Calculated properties

Q: What does DFT-r2SCAN give for neutral antisite Ga on the vanadium sublattice in Heusler VRu₂Ga (32-atom cell, from the pure elements)?
A: The energy of formation is 0.8 eV.